Formula	Case	Theory	Remark	E_v of the slab's upper half relative to E_vac [eV]	LUMO level of the upper half of the slab relative to vacuum [eV]
fluorinated wz-ZnO(0001) (initially 5.6 μ-F/nm²) with 2.8 O/nm² replaced at 2 F per O	1.08 nm² surface cell	r²SCAN+rVV10	a rebuilt layer, which a real surface needn't reach; the polar slab has an unscreened field	-7.34	-5.64
β-Si3N4(0001) with 6.0 NH2 and 6.0 NH per nm², after replacing 2.0 NH2 per nm² by F	1.50 nm² surface cell	r²SCAN+rVV10	-	-4.89	-0.53